Simulation summary

At the transition-state theory on HSE06-D3(BJ)//r2SCAN+rVV10 level, H2O adsorbed on a full inhibitor layer of butyltrihydroxysilane (bound by Si(nBu)(OH)3 + NH2* → SiC4H11O3* + NH3; 3.4 per nm²) on a-Si3N4 with 4.3 NH2/nm² and 4.3 NH/nm² (supercell area of 1.16 nm²) (remark: r2SCAN+rVV10 missed its lab check on layers' densities and losses; one patch of a glass that a learned potential made; the slab has a lower form) shows a Arrhenius activation energy of molecular desorption (250 °C) of 0.38 eV, a log10 of the rate constant of molecular desorption in s⁻¹ (150 °C) of 12.0 and a log10 of the rate constant of molecular desorption in s⁻¹ (250 °C) of 12.8.
According to optB88-vdW//r2SCAN+rVV10, the reaction C5H10F3OSi* + H* → C5H11F3OSi at a full inhibitor layer of (dimethylamino)dimethyl(3,3,3-trifluoropropyl)silane (bound by SiMe2(C2H4CF3)(NMe2) + H* → SiC5H10F3* + C2H7N; 2.1 per nm²) on amorphous SiO2 with 4.1 OH per nm² (1.45 nm² cell) (remark: r2SCAN+rVV10 missed its lab check on layers' densities and losses; one patch of a glass that a learned potential made; the reference surface relaxed to a lower form; the slab has a lower form) has a reaction energy (to the adsorbed products) of 1.97 eV, a reaction energy (to the separated products) of 3.17 eV and a desorption energy of the gaseous product of 1.20 eV.
At the transition-state theory on optB88-vdW//r2SCAN+rVV10 level, the reaction [C5H8N]* + Ru(tmm)(CO)3 → [C5H8N]Ru(tmm)(CO)2* + CO (Ru(tmm)(CO)3 = tricarbonyl(trimethylenemethane)ruthenium) at a full inhibitor layer of pentanenitrile (bound by BuCN → C5H8N* + ½ H2; 2.8 per nm²), less one molecule per cell, on bare TiN(100) surface (1.78 nm² slab cell, gas phase at 10 Pa) (remark: not checked against measurements; a higher saddle may lie on the way; an unconfirmed saddle; with estimated vibrations) shows a Arrhenius activation energy of the reaction from the adsorbed state (250 °C) of 2.11 eV, a log10 of the rate constant of the reaction from the adsorbed state in s⁻¹ (250 °C) of -7.2, a log10 of the reverse rate constant in s⁻¹ (250 °C) of 9.2 and a log10 of the reaction probability per collision (250 °C) of -14.7.
At the transition-state theory on rev-vdW-DF2//r2SCAN+rVV10 level, the reaction C2H3O2* + H2O → AcOH + OH* at a full inhibitor layer of acetic acid (bound by AcOH + OH* → C2H3O2* + H2O; 6.7 per nm²) on amorphous HfO2 surface with an OH density of 6.7 nm⁻² (1.19 nm² slab cell, gas phase at 10 Pa) (remark: r2SCAN+rVV10 missed its lab check on layers' densities and losses; a lower path may exist; an unconfirmed saddle; one patch of a glass that a learned potential made; the top comes before the co-reactant splits; with estimated vibrations) shows a Arrhenius activation energy of the reaction from the adsorbed state (250 °C) of 1.21 eV, a log10 of the rate constant of the reaction from the adsorbed state in s⁻¹ (250 °C) of 3.0, a log10 of the reverse rate constant in s⁻¹ (250 °C) of 9.8 and a log10 of the reaction probability per collision (250 °C) of -8.6.
At the transition-state theory on rev-vdW-DF2//r2SCAN+rVV10 level, (cyclopentadienyl)tris(dimethylamido)hafnium adsorbed on a full inhibitor layer of (dimethylamino)dimethyl(octyl)silane (bound by SiMe2(nOct)(NMe2) → SiC12H28N* + ½ H2; 1.9 per nm²), less one molecule per cell, on clean Ru(0001) (supercell area of 1.57 nm²) (remark: not checked against measurements; a better pose may have been missed; the inhibitors move aside, over an unknown barrier; the reference layer relaxed to a lower form; with estimated vibrations) shows a Arrhenius activation energy of molecular desorption (250 °C) of 1.12 eV, a log10 of the rate constant of molecular desorption in s⁻¹ (150 °C) of 5.8, a log10 of the rate constant of molecular desorption in s⁻¹ (250 °C) of 8.3 and a log10 of the rate constant of molecular desorption in s⁻¹ (350 °C) of 10.0.
According to transition-state theory on r2SCAN+rVV10, the reaction HfCp(NMe2)3 → Hf(C5H5)(NMe2)2* + NMe2* (HfCp(NMe2)3 = (cyclopentadienyl)tris(dimethylamido)hafnium) at a full inhibitor layer of butanoic acid (bound by nPrCOOH → C4H7O2* + ½ H2; 6.1 per nm²), less one molecule per cell, on clean Cu(111) (1.48 nm² slab cell, gas phase at 10 Pa) (remark: not checked against measurements; a higher saddle may lie on the way; a surface atom is drawn up, over an unknown barrier; an unconfirmed saddle; with estimated vibrations) has a log10 of the prefactor of the reaction from the adsorbed state in s⁻¹ (250 °C) of 9.8 and a log10 of the rate constant of the reaction from the adsorbed state in s⁻¹ (250 °C) of -23.1.
According to transition-state theory on optB88-vdW//r2SCAN+rVV10, tetrakis(dimethylamido)hafnium adsorbed on a full inhibitor layer of aniline (bound by aniline → C6H6N* + ½ H2; 3.5 per nm²), less one molecule per cell, on W(110) with a (2×1) overlayer of 0.5 ML O in threefold hollow sites (1.70 nm² slab cell, gas phase at 10 Pa) (remark: not checked against measurements; with estimated vibrations) has a log10 of the equilibrium fractional coverage by the intact molecule, ignoring reactions (250 °C) of -3.4.
According to transition-state theory on r2SCAN+rVV10, bis(ethylcyclopentadienyl)ruthenium adsorbed on a full inhibitor layer of aniline (bound by aniline + OH* → C6H6N* + H2O; 3.8 per nm²), less one molecule per cell, on Ru(0001) surface covered by disordered RuO2 with 3.8 OH/nm² (Ru native-oxide model) (1.57 nm² slab cell, gas phase at 10 Pa) (remark: not checked against measurements; one patch of a glass that a learned potential made; with estimated vibrations) has a log10 of the equilibrium fractional coverage by the intact molecule, ignoring reactions (250 °C) of -2.9.
According to transition-state theory on rev-vdW-DF2//r2SCAN+rVV10, MoO2Cl2 adsorbed on a full inhibitor layer of (dimethylamino)trimethylsilane (bound by SiMe3(NMe2) → SiC5H14N* + ½ H2; 1.9 per nm²) on uncovered cubic TaN(100) in a distorted form (supercell area of 1.54 nm²) (remark: not checked against measurements; its electronic state is in doubt; the ideal slab's distortion is peculiar to this cell; with estimated vibrations) has a Arrhenius activation energy of molecular desorption (400 °C) of 5.02 eV, a log10 of the rate constant of molecular desorption in s⁻¹ (250 °C) of -28.6, a log10 of the rate constant of molecular desorption in s⁻¹ (400 °C) of -17.8 and a log10 of the rate constant of molecular desorption in s⁻¹ (550 °C) of -11.0.
At the r2SCAN+rVV10 level, the reaction Si-H* + MoOCl4 → Si-MoOCl3* + HCl on Si(110), with one H on each top Si atom (1.25 nm² cell) (remark: this method missed its lab check on barriers; a lower path may exist; a spin crossing wasn't calculated; an electron probably moves on adsorption; its electronic state is in doubt) shows an activation barrier (from the adsorbed state) of 1.32 eV.
At the transition-state theory on HSE06-D3(BJ)//r2SCAN+rVV10 level, the reaction O-H* + MoF6 → O-MoF5* + HF (with that O pulled off the surface in the product's settled form) on hydroxyl-covered wurtzite ZnO(0001) (bridging OH coverage 5.6 nm⁻²) (1.08 nm² slab cell, gas phase at 10 Pa) (remark: r2SCAN+rVV10 missed its lab check on sticking probabilities; includes a rearrangement of the surface; the polar slab has an unscreened field; the saddle may be that of another motion) shows a log10 of the net rate per site in s⁻¹, ignoring competing reactions (150 °C) of 3.7, a log10 of the net rate per site in s⁻¹, ignoring competing reactions (250 °C) of 4.2, a log10 of the net rate per site in s⁻¹, ignoring competing reactions (350 °C) of 4.2 and a log10 of the net rate per site in s⁻¹, ignoring competing reactions (450 °C) of 4.1.
At the transition-state theory on rev-vdW-DF2//r2SCAN+rVV10 level, the reaction C5H13O2Si* + H2 → C5H14O2Si + H* at a full inhibitor layer of trimethoxy(propyl)silane (bound by Si(nPr)(OMe)3 + H* → SiC5H13O2* + CH4O; 2.0 per nm²) on amorphous WO3 with an OH density of 4.1 nm⁻², as a model of native W oxide (1.46 nm² slab cell, gas phase at 10 Pa) (remark: r2SCAN+rVV10 missed its lab check on layers' densities and losses; one patch of a glass that a learned potential made; the saddle covers only part of the step; with estimated vibrations) shows a log10 of the rate constant of the reaction from the adsorbed state in s⁻¹ (250 °C) of -12.9.
According to transition-state theory on optB88-vdW//r2SCAN+rVV10, the reaction Mo(C6H6)2 → Mo(C6H6)* + C6H6 on amorphous TiO2 surface with an OH density of 4.1 nm⁻² (1.46 nm² slab cell, gas phase at 10 Pa) (remark: r2SCAN+rVV10 missed its lab check on sticking probabilities; a lower path may exist; a spin crossing wasn't calculated; an electron probably moves on adsorption; one patch of a glass that a learned potential made; the adsorbed molecule is an ion; the saddle covers only part of the step; the saddle may be that of another motion) has a Arrhenius activation energy of the reaction from the adsorbed state (250 °C) of 1.18 eV and a log10 of the rate constant of the reaction from the adsorbed state in s⁻¹ (250 °C) of 1.7.
At the transition-state theory on r2SCAN+rVV10 level, the reaction O-H* + MoO2Cl2 → O-MoO2Cl* + HCl at a full inhibitor layer of 3-hexyne (bound by hexyne + H* → C6H11*; 2.8 per nm²), less one molecule per cell, on wurtzite CoO(0001) with 5.7 bridging OH per nm² (a model of cobalt's native oxide) (1.40 nm² cell, gas at 10 Pa) (remark: not checked against measurements; other bonds change too; with estimated vibrations) shows a log10 of the reverse rate constant in s⁻¹ (400 °C) of 10.0.
At the transition-state theory on HSE06-D3(BJ)//r2SCAN+rVV10 level, the reaction O-[C8H11O2Si]* + MoO2Cl2 → O-MoOCl2(O[C8H11O2Si])* at a full inhibitor layer of trimethoxy(phenyl)silane (bound by SiPh(OMe)3 + H* → SiC8H11O2* + CH4O; 1.8 per nm²) on amorphous Al2O3 surface with an OH density of 7.2 nm⁻² (1.11 nm² slab cell, gas phase at 10 Pa) (remark: not checked against measurements; a higher saddle may lie on the way; an unconfirmed saddle; one patch of a glass that a learned potential made; the slab has a lower form; with estimated vibrations) shows a log10 of the rate constant of the reaction from the adsorbed state in s⁻¹ (400 °C) of 10.2.
According to transition-state theory on optB88-vdW//r2SCAN+rVV10, the reaction [C5H4N]* + Ru(tmm)(CO)3 → [C5H4N]Ru(tmm)(CO)2* + CO (Ru(tmm)(CO)3 = tricarbonyl(trimethylenemethane)ruthenium) at a full inhibitor layer of pyridine (bound by pyridine → C5H4N* + ½ H2; 4.2 per nm²), less one molecule per cell, on clean Pt(111) (1.67 nm² slab cell, gas phase at 10 Pa) (remark: not checked against measurements; from a constrained structure, not a true saddle; the final products' energy is unknown; with estimated vibrations) has a log10 of the net rate per site in s⁻¹, ignoring competing reactions (150 °C) of -41.2, a log10 of the net rate per site in s⁻¹, ignoring competing reactions (250 °C) of -33.7 and a log10 of the net rate per site in s⁻¹, ignoring competing reactions (350 °C) of -28.6.
At the transition-state theory on HSE06-D3(BJ)//r2SCAN+rVV10 level, the reaction Ru(PhEt)(Et-chd) → Ru(PhEt)* + Et-chd (Ru(PhEt)(Et-chd) = (1-ethyl-1,4-cyclohexadiene)(ethylbenzene)ruthenium) on amorphous InGaZnO4 surface with an OH density of 6.9 nm⁻² (1.16 nm² slab cell, gas phase at 10 Pa) (remark: r2SCAN+rVV10 missed its lab check on sticking probabilities; a lower path may exist; one patch of a glass that a learned potential made; the saddle may be that of another motion; the slab has a lower form; with estimated vibrations) shows a log10 of the reverse rate constant in s⁻¹ (250 °C) of 5.3 and a log10 of the reaction probability per collision (250 °C) of -9.3.
According to optB88-vdW//r2SCAN+rVV10, tricarbonyl(trimethylenemethane)ruthenium adsorbed on a full inhibitor layer of (dimethylamino)trimethylsilane (bound by SiMe3(NMe2) → SiC5H14N* + H*; 2.7 per nm²) on bare Si-Co-Si-terminated CoSi2(111) surface (supercell area of 1.10 nm²) (remark: not checked against measurements) has a molecular adsorption energy (negative if bound) of -0.66 eV.
At the transition-state theory on r2SCAN+rVV10 level, the reaction Si-H* + SiCl4 → Si-Cl* + SiHCl3 on Si0.5Ge0.5(100)(2×1) at 1 ML H coverage (one H on each dimer atom) (1.22 nm² slab cell, gas phase at 10 Pa) (remark: this method missed its lab check on sticking probabilities; one random arrangement of the alloy; with estimated vibrations) shows a log10 of the net rate per site in s⁻¹, ignoring competing reactions (150 °C) of -15.6, a log10 of the net rate per site in s⁻¹, ignoring competing reactions (250 °C) of -12.6, a log10 of the net rate per site in s⁻¹, ignoring competing reactions (350 °C) of -10.5 and a log10 of the net rate per site in s⁻¹, ignoring competing reactions (450 °C) of -9.0.
According to transition-state theory on r2SCAN+rVV10, bis(ethylcyclopentadienyl)ruthenium adsorbed on a full inhibitor layer of (dimethylamino)trimethylsilane (bound by SiMe3(NMe2) → SiC5H14N* + ½ H2; 1.9 per nm²) on bare Ir(111) (1.59 nm² cell) (remark: not checked against measurements; with estimated vibrations) has a Arrhenius activation energy of molecular desorption (250 °C) of 0.78 eV, a log10 of the prefactor of molecular desorption in s⁻¹ (250 °C) of 18.2, a log10 of the rate constant of molecular desorption in s⁻¹ (150 °C) of 8.9, a log10 of the rate constant of molecular desorption in s⁻¹ (250 °C) of 10.7 and a log10 of the rate constant of molecular desorption in s⁻¹ (350 °C) of 11.9.
According to rev-vdW-DF2//r2SCAN+rVV10, the reaction [C4H9S]* + MoCl5 → Cl* + [C4H9S]MoCl4 at a full inhibitor layer of butanethiol (bound by BuSH → C4H9S* + H*; 4.4 per nm²) on clean (010) surface of orthorhombic NiSi (Pnma, b < a and b < c) (supercell area of 1.13 nm²) (remark: not checked against measurements; from a constrained structure, not a true saddle; the products lie above the transition state; the slab has a lower form) has a transition-state energy (relative to the separated reactants) of 0.04 eV.
According to r2SCAN+rVV10, the reaction Ru(EtCp)2 → C14H17Ru* + H* (by C-H scission, on the surface's metal atoms; Ru(EtCp)2 = bis(ethylcyclopentadienyl)ruthenium) at a full inhibitor layer of butanethiol (bound by BuSH → C4H9S* + ½ H2; 5.0 per nm²), less one molecule per cell, on Mo(110) with a (2×1) overlayer of 0.5 ML O in threefold hollow sites (supercell area of 1.82 nm²) (remark: an unconfirmed saddle; the reference layer relaxed to a lower form) has a reacting C-H distance at the transition state of 1.78 Å, a reacting H-Mo distance at the transition state of 1.84 Å and a reacting C-Mo distance at the transition state of 2.53 Å.